Simulation summary

formula, symmetry, method, remark, energy of mixing from Ag2Ga2SSe3 and Ag2Ga2TeSe3 in the P1 structure [meV/atom]
ordered AgGaTe0.25S0.25Se1.5, P1, r2SCAN meta-GGA, doubtful: the cell and its end members may not have kept one structure, -18.10